When the reaction N(g) → N(surface) on bare Al(111) following nitrogen adsorption, 7.3 × 10¹⁴ cm⁻² N added (periodic surface cell, 0.83 nm² in area) is calculated with r2SCAN+rVV10 (remark: this method missed its lab check; a rebuilt layer, which a real surface needn't reach), the average ΔE of reaction over the coverage range from zero to the present coverage is -6.58 eV.

We ran ωB97M-V/SMD//B3LYP-D4 on the reaction of HF with Al(OH)<sub>2</sub>(H<sub>2</sub>O)–NHAl(OH)<sub>2</sub>(H<sub>2</sub>O) (model compound for AlN) that cleaves the Al–N linkage in aqueous solution (with 3 extra explicit water molecules and 1 M etchant, route where the new group first attaches to the metal) (remark: this method missed its lab check; the change with temperature is unreliable; the metal has fewer neighbors than in many solids, so may react far more easily than its film; the metal may hold too few waters; ωB97M-V's barriers on metals are below measured ones; forms with a further bridge, which can be much lower, were left out) and found that its Gibbs free energy of activation ΔG‡ at 80 °C for the greatest climb from the reactants or any previously reached minimum is 46.2 kJ mol⁻¹ and its log₁₀(k<sub>TST</sub>/s⁻¹) per bond (80 °C, [etchant] = 1 M) is 6.0.

We ran r2SCAN+rVV10 on polar orthorhombic (Pca21) HfO<sub>2</sub> with La on 3.12% of the cation sites and Ta on 3.12% of the cation sites (fully relaxed, single Hf<sub>30</sub>LaTaO<sub>64</sub> SQS) (remark: not checked against measurements) and found that its a-axis lattice constant is 5.245 Å, its lattice parameter b is 5.037 Å and its cell parameter c is 5.061 Å.

We ran RPBE//rev-vdW-DF2 on O-precovered Ir(111) (9.7 × 10¹⁴ O cm⁻²): H<sub>2</sub>* → 2 H* (slab area 1.03 × 10⁻¹⁴ cm² per cell) (remark: the barrier may be too high, as the path starts above the reactants' lowest state; a stray imaginary mode, so a lower structure may lie near; the layer rearranges into a higher form than its reference, and a lower one may exist; the search may have missed a lower arrangement of the layer; DFT didn't follow the whole path) and found that its E<sub>a</sub> from the adsorbed reactant is 0.57 eV and its apparent activation energy relative to the gas-phase reactant is 0.59 eV.

When SiF4 adsorbed on dried amorphous SiO2, with strained, exposed Si and 1.4 free OH per nm² (coverage 0.69 per nm², reacted: split into SiF3 (on O) and F (on Si), 1 Si-F bond opened) is calculated with ωB97M-V//r2SCAN+rVV10 (remark: the same calculation in r2SCAN+rVV10 missed its lab check; one small patch, and a learned potential made the glass; the surface is metastable, as it has a lower form; other products may be lower), the reaction energy for chemisorption from the gas, with reaction at the surface (negative = exothermic) is -3.32 eV.

When B2 ScPd (r2SCAN lattice parameters and atomic positions) is calculated with HSE06, the ⟨v<sub>F</sub>⟩ is 8.75 ×10⁵ m/s.

We ran CCSD(T)//PBE0-D3(BJ) on the gas-phase reaction SbH2(NHtBu) → SbH + tBuNH2 (remark: not checked against measurements; the products need a change of spin) and found that its ΔH‡_298K for a single step is 170.3 kJ mol⁻¹.

When a free-standing (100) film of 6 cation layers cut from antipolar orthorhombic (Pbca) ZrO2 (indexed on a 10.1 × 5.3 × 5.1 Å cell, with 2 HF taken up on each face per 27 Å² cell) is calculated with one-shot HSE06 on r2SCAN+rVV10 orbitals and geometries (remark: not checked against measurements; sensitive to the arrangement of H), the Δ(E<sub>vac</sub> − E<sub>VBM</sub>) relative to the bare film (bulk VBM, mean of the two faces) is 0.27 eV.